Calculated properties

Calculations on NaAgS$_2$O$_3$·H$_2$O (No. 7) with r2SCAN yield a formation enthalpy of -1.2 eV/atom. With r2SCAN, we obtain for Hf$_3$RhN (No. 63) a formation enthalpy of -1.2 eV/atom.